- Nb₂SnCGe₂ [#119]: PET-OMAD-S (machine-learned potential) stiffness matrix element C44 29.79 GPa, polycrystalline Poisson's ratio ν (Hill average) 0.372, aggregate compressional wave velocity V_P 3.917 km s⁻¹, polycrystalline transverse sound velocity 1.767 km s⁻¹, elastic Debye temperature θ_D 218.8 K
- Zr₃Si₃N₈ [#174]: MACE-MPA-0 (machine-learned potential) stiffness matrix element C44 19.79 GPa, polycrystalline Poisson's ratio ν (Hill average) 0.433